First-principles data

Calculations on ZnV<sub>2</sub>O<sub>2</sub>F<sub>8</sub> in P-1, No. 2 with r2SCAN+rVV10 yield a 3d orbital population per Zn atom (occupied states) of 9.9, a mean energy of the filled zinc 3d states measured from the valence band edge of -2.36 eV, a 3d orbital population per V atom (occupied states) of 2.8, a mean energy of the filled vanadium 3d states measured from the valence band edge of -2.68 eV, a 2p orbital population per O atom (occupied states) of 4.3 and a mean energy of the filled oxygen 2p states measured from the valence band edge of -1.04 eV.
Calculations on Cs2Cu2CrS4 in P42/mcm with DFT (r2SCAN) yield a 5p orbital population per Cs atom (occupied states) of 6.0, a mean energy of the filled cesium 5p states measured from the valence band edge of -9.28 eV, a 3d orbital population per Cu atom (occupied states) of 9.7, a mean energy of the filled copper 3d states measured from the valence band edge of -2.33 eV, a 3d orbital population per Cr atom (occupied states) of 4.9 and a mean energy of the filled chromium 3d states measured from the valence band edge of -2.95 eV.
With r2SCAN+rVV10, we obtain for GaTiSe<sub>3</sub> in Pnma, No. 62 a 4s orbital population per Ga atom (occupied states) of 1.0, a mean energy of the filled gallium 4s states measured from the valence band edge of -8.17 eV, a 4p orbital population per Ga atom (occupied states) of 1.7, a 3d orbital population per Ti atom (occupied states) of 2.7, a mean energy of the filled titanium 3d states measured from the valence band edge of -2.45 eV and a 4p orbital population per Se atom (occupied states) of 4.5.
With DFT (r2SCAN), we obtain for La<sub>3</sub>PtSn<sub>3</sub> in C2/m, No. 12 a 5s orbital population per Sn atom (occupied states) of 1.4, a tin 5s band centre (filled states only, Fermi level at zero) of -7.49 eV, a 5p orbital population per Sn atom (occupied states) of 2.8 and a tin 5p band centre (filled states only, Fermi level at zero) of -2.30 eV.
Calculations on TlNp<sub>6</sub>O<sub>18</sub> in P1, No. 1 with r2SCAN+U yield a 5f orbital population per Np atom (occupied states) of 3.6, a mean energy of the filled neptunium 5f states measured from the valence band edge of -1.85 eV, a 2p orbital population per O atom (occupied states) of 4.4 and a mean energy of the filled oxygen 2p states measured from the valence band edge of -2.80 eV.
Calculations on NaZrVO<sub>5</sub> in C2/c, No. 15 with DFT (r2SCAN) yield a 4d orbital population per Zr atom (occupied states) of 1.7, a mean energy of the filled zirconium 4d states measured from the valence band edge of -3.08 eV, a 3d orbital population per V atom (occupied states) of 2.9, a mean energy of the filled vanadium 3d states measured from the valence band edge of -3.79 eV, a 2p orbital population per O atom (occupied states) of 4.9 and a mean energy of the filled oxygen 2p states measured from the valence band edge of -2.41 eV.
With DFT (r2SCAN), we obtain for TaW<sub>3</sub> in Cmmm, No. 65 a 5d orbital population per Ta atom (occupied states) of 4.0, a tantalum 5d band centre (filled states only, Fermi level at zero) of -2.18 eV, a 5d orbital population per W atom (occupied states) of 4.9 and a tungsten 5d band centre (filled states only, Fermi level at zero) of -2.78 eV.
Calculations on β-SnB<sub>4</sub>O<sub>7</sub> with DFT (r2SCAN) yield a 5s orbital population per Sn atom (occupied states) of 1.8, a mean energy of the filled tin 5s states measured from the valence band edge of -3.52 eV, a 5p orbital population per Sn atom (occupied states) of 0.9, a mean energy of the filled tin 5p states measured from the valence band edge of -4.02 eV, a 2p orbital population per B atom (occupied states) of 1.1 and a mean energy of the filled boron 2p states measured from the valence band edge of -7.37 eV.
Calculations on Sr<sub>3</sub>AgSbO<sub>6</sub> in R-3c, No. 167 with DFT (r2SCAN) yield a 4d orbital population per Ag atom (occupied states) of 9.9, a mean energy of the filled silver 4d states measured from the valence band edge of -2.11 eV, a 5s orbital population per Sb atom (occupied states) of 0.7, a mean energy of the filled antimony 5s states measured from the valence band edge of -7.78 eV, a 5p orbital population per Sb atom (occupied states) of 1.1 and a mean energy of the filled antimony 5p states measured from the valence band edge of -4.58 eV.
Calculations on Ce3OsI3 in P21/m with r2SCAN+rVV10 yield a 5p orbital population per I atom (occupied states) of 5.2 and a mean energy of the filled iodine 5p states measured from the valence band edge of -4.36 eV.
With DFT (r2SCAN), we obtain for FeIr<sub>3</sub> in C2/m, No. 12 a 3d orbital population per Fe atom (occupied states) of 6.5, an iron 3d band centre (filled states only, Fermi level at zero) of -3.52 eV, a 5d orbital population per Ir atom (occupied states) of 7.9 and an iridium 5d band centre (filled states only, Fermi level at zero) of -3.78 eV.
With r2SCAN+U, we obtain for Tl<sub>2</sub>InNpI<sub>6</sub> in R3, No. 146 a 6d orbital population per Np atom (occupied states) of 1.8, a 5f orbital population per Np atom (occupied states) of 4.2, a mean energy of the filled neptunium 5f states measured from the valence band edge of -0.97 eV, a 5p orbital population per I atom (occupied states) of 5.3 and a mean energy of the filled iodine 5p states measured from the valence band edge of -2.06 eV.
With DFT (r2SCAN), we obtain for Dy<sub>2</sub>Al<sub>3</sub>Ge<sub>4</sub> in Cmce, No. 64 a 5d orbital population per Dy atom (occupied states) of 2.2, a dysprosium 5d band centre (filled states only, Fermi level at zero) of -3.39 eV, a 3p orbital population per Al atom (occupied states) of 1.9, an aluminum 3p band centre (filled states only, Fermi level at zero) of -5.39 eV, a 4s orbital population per Ge atom (occupied states) of 1.3 and a germanium 4s band centre (filled states only, Fermi level at zero) of -8.94 eV.
Calculations on Mn<sub>2</sub>P<sub>2</sub>S<sub>7</sub> in C2, No. 5 with DFT (r2SCAN) yield a 3d orbital population per Mn atom (occupied states) of 5.3, a mean energy of the filled manganese 3d states measured from the valence band edge of -2.56 eV, a 3p orbital population per P atom (occupied states) of 2.8, a 3p orbital population per S atom (occupied states) of 4.6 and a mean energy of the filled sulfur 3p states measured from the valence band edge of -2.77 eV.
Calculations on C2H5NO in R3c with r2SCAN+rVV10 yield a 2p orbital population per C atom (occupied states) of 2.5, a mean energy of the filled carbon 2p states measured from the valence band edge of -4.44 eV, a 1s orbital population per H atom (occupied states) of 0.6, a mean energy of the filled hydrogen 1s states measured from the valence band edge of -5.15 eV, a 2p orbital population per O atom (occupied states) of 4.7 and a mean energy of the filled oxygen 2p states measured from the valence band edge of -2.43 eV.
With DFT (r2SCAN), we obtain for Ti<sub>6</sub>V<sub>7</sub> in R-3m, No. 166 a 3d orbital population per Ti atom (occupied states) of 2.9, a titanium 3d band centre (filled states only, Fermi level at zero) of -0.93 eV, a 3d orbital population per V atom (occupied states) of 4.1 and a vanadium 3d band centre (filled states only, Fermi level at zero) of -1.12 eV.
Calculations on Sr2AgIn3Ga4 in P-4m2 with DFT (r2SCAN) yield a 4d orbital population per Ag atom (occupied states) of 9.8, a silver 4d band centre (filled states only, Fermi level at zero) of -5.00 eV, a 5s orbital population per In atom (occupied states) of 1.1, an indium 5s band centre (filled states only, Fermi level at zero) of -6.17 eV, a 5p orbital population per In atom (occupied states) of 2.3 and an indium 5p band centre (filled states only, Fermi level at zero) of -3.21 eV.
With r2SCAN+rVV10, we obtain for La<sub>4</sub>Sb<sub>2</sub>N<sub>2</sub>S in C2/m, No. 12 a 5d orbital population per La atom (occupied states) of 1.7, a lanthanum 5d band centre (filled states only, Fermi level at zero) of -2.86 eV, a 4f orbital population per La atom (occupied states) of 0.2, a lanthanum 4f band centre (filled states only, Fermi level at zero) of -2.07 eV, a 5s orbital population per Sb atom (occupied states) of 1.6 and an antimony 5s band centre (filled states only, Fermi level at zero) of -8.99 eV.
With DFT (r2SCAN), we obtain for RbCdHfF<sub>7</sub> in Cmcm, No. 63 a 2p orbital population per F atom (occupied states) of 5.7 and a mean energy of the filled fluorine 2p states measured from the valence band edge of -1.89 eV.
Calculations on YGeF<sub>7</sub> in P2<sub>1</sub>/c, No. 14 with DFT (r2SCAN) yield a 2p orbital population per F atom (occupied states) of 5.6 and a mean energy of the filled fluorine 2p states measured from the valence band edge of -1.67 eV.
With DFT (r2SCAN), we obtain for Ca<sub>2</sub>Ag<sub>2</sub>Ge in C2/c, No. 15 a 4d orbital population per Ag atom (occupied states) of 9.9, a silver 4d band centre (filled states only, Fermi level at zero) of -5.33 eV, a 4s orbital population per Ge atom (occupied states) of 1.7, a germanium 4s band centre (filled states only, Fermi level at zero) of -8.37 eV, a 4p orbital population per Ge atom (occupied states) of 4.0 and a germanium 4p band centre (filled states only, Fermi level at zero) of -2.22 eV.
Calculations on Ca<sub>2</sub>Zn<sub>3</sub>Al in Cm, No. 8 with DFT (r2SCAN) yield a 3d orbital population per Zn atom (occupied states) of 10, a zinc 3d band centre (filled states only, Fermi level at zero) of -7.32 eV, a 3p orbital population per Al atom (occupied states) of 3.6 and an aluminum 3p band centre (filled states only, Fermi level at zero) of -2.00 eV.
Calculations on AgSbSCl<sub>2</sub> in Cmcm, No. 63 with r2SCAN+rVV10 yield a 4d orbital population per Ag atom (occupied states) of 9.8, a mean energy of the filled silver 4d states measured from the valence band edge of -2.92 eV, a 5s orbital population per Sb atom (occupied states) of 1.9, a mean energy of the filled antimony 5s states measured from the valence band edge of -8.43 eV, a 5p orbital population per Sb atom (occupied states) of 2.2 and a 3p orbital population per S atom (occupied states) of 4.6.
Calculations on C<sub>11</sub>H<sub>11</sub>BrN<sub>2</sub>O<sub>2</sub>S in P-1, No. 2 with r2SCAN+rVV10 yield a 2p orbital population per N atom (occupied states) of 3.8, a mean energy of the filled nitrogen 2p states measured from the valence band edge of -5.33 eV, a 3p orbital population per S atom (occupied states) of 3.8, a mean energy of the filled sulfur 3p states measured from the valence band edge of -4.22 eV, a 4p orbital population per Br atom (occupied states) of 5.0 and a mean energy of the filled bromine 4p states measured from the valence band edge of -3.56 eV.